DFT results

[DFT-PBEsol] Mg7Sb in P-6m2: resistivity from phonons at 300 K (in the basal plane) = 30.97 μΩ cm, resistivity from phonons at 300 K (along c) = 20.53 μΩ cm, electron-phonon coupling constant λ = 0.592, electrons' mean free path at 300 K = 7.206 nm